a regular silicon-silicon bond near the interface of SiO2 on Si0.5Ge0.5(001) biaxially strained to match silicon (1.5 Å into the Si0.5Ge0.5 from interface 1, at a site bonded to 1 Ge + 1 O + 2 Si) was studied in HSE (remark: one site in one model; one charge is only metastable; this method missed its lab check; includes rebonding), where its defect transition level above the valence band of Si0.5Ge0.5 for charge -1 → 0, without lattice relaxation after the transition equals 0.70 eV, its lattice relaxation energy following the vertical -1 → 0 transition equals 0.17 eV and its mass-weighted displacement ΔQ between charge states 0 and -1 equals 13.4 amu^½ Å.